Calculated properties

AgAlCl4 (silver aluminum chloride) (Cmmm) | HSE06 hybrid DFT | calculated band gap E_g 3.48 eV
Ca2NiAlO5 (calcium nickel aluminum oxide) (Ima2) | r2SCAN meta-GGA | magnetic moment 0.11 μ_B/atom